[r²SCAN] LuYO2(O2) (Cm): depth of the electron polaron state below the conduction band minimum = 4.32 eV, self-trapping energy E_ST for electrons = 2.76 eV, Lu-centered electron polaron level depth = 0.00 eV
[r²SCAN] TaFeSi2 (Immm), (110) surface: surface energy γ = 2.09 J/m²
[HSE] rhombohedral ILaNa₂O₆ (R3̄): magnetization M = 0.00 μB per atom
[r²SCAN+rVV10] Sr9Sn3N2 (P-3m1): average volume per atom = 30.8 Å^3/atom
[RPBE against the same mixture relaxed again] Nb3WSe8 (Cm), compare: mixture: RPBE formation energy with respect to the mixture of competing phases = 3 meV atom⁻¹
[r²SCAN] tetragonal Mo₂Ta (I4/mmm), (102) surface plane: surface energy γ = 3.34 J/m²
[r²SCAN] orthorhombic Al₂Cu₄Ti₃ (Cmcm): magnetization M = 0.47 μB per atom
[r²SCAN+rVV10] Cu4MnSe4 (I-42m), neutral Se vacancy: total magnetic moment change ΔM upon vacancy formation = 1.39 μ_B